Computed values

r2SCANh run on cubic Zn26CrO27 (Fm-3m) finished: calculated Eg = 0.00 eV
HSE06 run on monoclinic La3GdW6O24 (C2) finished: calculated Eg = 4.95 eV
r2SCAN run on RhO2 (Pa-3) finished: maximum magnetic moment on an individual atom = 0.34 μ_B, net magnetization = 0.33 T, spin polarization ratio at the Fermi energy (absolute value) = 30 %, energetic preference for ferromagnetism over the lowest-lying alternative ordering = 30 meV per magnetic atom
r2SCAN run on LiSi2N3 (Cmc21), neutral N vacancy, N-rich finished: defect formation enthalpy ΔHf = 5.38 eV
r2SCAN+U run on orthorhombic KFeSi4O10 (P2_12_12) finished: maximum magnetic moment on an individual atom = 3.84 μ_B, net magnetization = 0.00 T, energetic preference for ferromagnetism over the lowest-lying alternative ordering = -1 meV per magnetic atom
r2SCAN run on calcite (CaCO3) finished: magnetic moment per atom = 0.00 Bohr magnetons per atom
r2SCAN run on dhcp Al finished: ΔHf = 0.02 eV per atom
r2SCAN+rVV10 run on Rb2Sn2O3 (I213) finished: calculated Eg = 1.62 eV
r2SCAN run on tetragonal Ba4ZnO (P4/nmm) finished: density = 4.59 g/cm³, energy relative to competing phases = 73 meV/atom, cohesion energy = 3.01 eV per atom, DOS at the Fermi level = 0.76 per eV per atom
HSE06 run on monoclinic NaTaMoO6 (Cc) finished: calculated Eg = 3.59 eV
r2SCAN run on Ta2IrAl3 (P63/mmc) finished: average vacancy-set energy = 2.61 eV
LDA run on orthorhombic Mg3Ag5 (Cmmm) finished: ΔHf = -0.22 eV per atom
r2SCAN run on tetragonal Nb3Pt3Au2 (P4_2/n) finished: magnetic moment per atom = 0.00 Bohr magnetons per atom
r2SCAN run on cubic NiTi4S8 (F-43m) finished: shear modulus of elasticity = 38 GPa, elastic modulus = 99 GPa
r2SCAN run on rhombohedral Sr6Ag3Te8 (R-3m) finished: density = 4.54 g/cm³, energy relative to competing phases = 422 meV/atom, cohesion energy = 3.25 eV per atom, DOS at the Fermi level = 0.44 per eV per atom
r2SCAN run on Ni2Al5Se2 (R-3m) finished: atomic volume = 18.5 Å³ per atom